Calculations on a sheet of SbSe2 (P-3m1, trigonal) (5-layer-thick film) with HISS yield a work function of 5.66 eV.

Calculations on the (101) surface of BaRh2Ge2 (I4/mmm) (11.8 Å film) with r2SCAN meta-GGA yield a work function of 4.12 eV.

Calculations on a neutral vacancy on the Sr sublattice (9-fold site) in Sr2LaCoMnO7 (I4mm, tetragonal) (48 atoms/cell) with DFT (PBEsol) yield a density of states within about 0.4 eV of the Fermi level of 0.419 states/eV per atom and a largest spin moment on one atom of 2.436 μB.

With DFT-LDA, we obtain for a (100)-oriented PtNi2Cu5 surface (I4/mmm, tetragonal) (5.4 Å slab) a work function of 5.17 eV.

With DFT (PBEsol), we obtain for CdSb6S8I4 (P-1, triclinic) (remark: doubtful: this method may have relaxed the cell to another structure than the given one) a lattice constant a of 8.152 Å, a lattice constant b of 8.794 Å and a lattice constant c of 8.833 Å.

Calculations on a (100)-oriented RhPt3 surface (I4/mmm, tetragonal) (9.7 Å slab) with WC yield a work function of 5.58 eV.

Calculations on a neutral Bi interstitial in AuCu3Sn2Bi2 (P3m1) (32-atom cell, from the pure elements) with rev-vdW-DF2 (remark: doubtful: it includes the strain energy of another functional's geometry) yield a defect formation energy of 3.37 eV.

Calculations on BiSbS3 (C2/m, monoclinic) with vdW-DF2 yield a volume of 29.4 Å³ per atom.